First-principles data

compound; symmetry; functional; remark; result
InHg2AgTe4; I-42m; Boltzmann equation in r²SCAN; without scattering by electrons; "lattice thermal conductivity anisotropy ratio κ_max/κ_min at 300 K (BTE, r2SCAN) 1.08; minimum principal component of κph(300 K) from the BTE at the r²SCAN level 0.78 W m⁻¹ K⁻¹; lattice thermal conductivity (κxx + κyy + κzz)/3 at 300 K in r2SCAN 0.82 W m⁻¹ K⁻¹"
Hf4CN; Cmmm; r²SCAN+rVV10; -; bulk elastic modulus 198 GPa